Within DFT-r2SCAN, Ti5N3S2 (space group R-3m) is found to have a magnetic moment of 0.00 μB per atom.

Within r²SCAN+U, monoclinic WO2 (space group P2_1/c, No. 14) is found to have a magnetic moment of 0.00 μB per atom.

Within DFT-r2SCAN, Sc3BN (space group Imm2, No. 44) is found to have a magnetic moment of 0.18 μB per atom.

WReRuAl (space group F-43m, No. 216) was studied in DFT-r2SCAN, where its magnetic moment equals 0.00 μB per atom.

Within DFT-r2SCAN, FeB-type TiB is found to have a magnetic moment of 0.00 μB per atom.

Within DFT-r2SCAN, CsSi4(SeH)3Se7 (space group R3, No. 146) is found to have a magnetic moment of 0.00 μB per atom.

Within r²SCAN+rVV10, Nb3CAs2 (space group P6_3/mmc, No. 194) is found to have a magnetic moment of 0.00 μB per atom.

LuSn2 (space group Cmcm, No. 63) was studied in r²SCAN+rVV10, where its magnetic moment equals 0.00 μB per atom.

Sc2HfMo (space group Fm-3m, No. 225) was studied in DFT-PBEsol, where its magnetic moment equals 0.00 μB per atom.

MgIn2Te (space group I4/mmm) was studied in DFT-PBEsol, where its magnetic moment equals 0.00 μB per atom.

Ho2AgBiO6 (space group R3, No. 146) was studied in DFT-r2SCAN (remark: 4f moments left out), where its magnetic moment equals 0.00 μB per atom.

Within DFT-PBEsol, Nb3Re (space group Fm-3m, No. 225) is found to have a magnetic moment of 0.00 μB per atom.